Compound & Symmetry & Method & Result \\
\hline
Ag$_{6}$SbAsO$_{8}$ & P23, cubic & LDA & electronic DOS in a window of about ±0.4 eV centered on the Fermi energy 0.368 states/eV per atom \\
TaCr2S6 & C2/m & r²SCAN+rVV10 & electronic DOS in a window of about ±0.4 eV centered on the Fermi energy 0.419 states/eV per atom; spin polarization P close to the Fermi level 69.16 %; maximum phonon frequency at Γ (simulation cell) 373.1 cm^-1; highest spin moment of any atom 2.689 μB \\
Fe$_{3}$Co$_{2}$ & Fmmm, orthorhombic & vdW-DF-cx & electronic DOS in a window of about ±0.4 eV centered on the Fermi energy 0.966 states/eV per atom; spin polarization P close to the Fermi level -38.63 %; highest spin moment of any atom 2.546 μB \\
TiNb$_{2}$Al$_{9}$ & Fmmm, orthorhombic & HSE & electronic DOS in a window of about ±0.4 eV centered on the Fermi energy 0.226 states/eV per atom \\
Pd$_{6}$In$_{3}$Tl$_{2}$Ga & Cmmm, orthorhombic & HSE12s & electronic DOS in a window of about ±0.4 eV centered on the Fermi energy 0.276 states/eV per atom \\
Ta$_{4}$AlGe & I422, tetragonal & WC & electronic DOS in a window of about ±0.4 eV centered on the Fermi energy 0.626 states/eV per atom \\
BaSr$_{2}$Pd$_{6}$Sn$_{3}$ & C2/m, monoclinic & r²SCAN & electronic DOS in a window of about ±0.4 eV centered on the Fermi energy 0.519 states/eV per atom; polycrystalline shear modulus in the Voigt-Reuss-Hill approximation 25.80 GPa; Hill Young's modulus E$_{H}$ 67.78 GPa; maximum phonon frequency at Γ (simulation cell) 192.0 cm^-1; excess enthalpy over a mechanical mixture of R$\bar{3}$m BaPd$_{2}$Sn and R$\bar{3}$m SrPd$_{2}$Sn 3.451 meV atom⁻¹; VRH Poisson's ratio 0.314 \\
tetragonal Zn₄AgLiAu₆ & I4/mmm & HSE & electronic DOS in a window of about ±0.4 eV centered on the Fermi energy 0.220 states/eV per atom \\
ScAgAl & Amm2, orthorhombic & SOGGA & electronic DOS in a window of about ±0.4 eV centered on the Fermi energy 0.692 states/eV per atom \\
Ti2C & Fd-3m & HSE & electronic DOS in a window of about ±0.4 eV centered on the Fermi energy 0.351 states/eV per atom \\
RhIn & R$\bar{3}$m, rhombohedral & WC & electronic DOS in a window of about ±0.4 eV centered on the Fermi energy 0.505 states/eV per atom \\
GdCo$_{3}$Pt$_{2}$ & P6/mmm, hexagonal & HISS & electronic DOS in a window of about ±0.4 eV centered on the Fermi energy 0.353 states/eV per atom; spin polarization P close to the Fermi level -5.62 %; highest spin moment of any atom 6.998 μB \\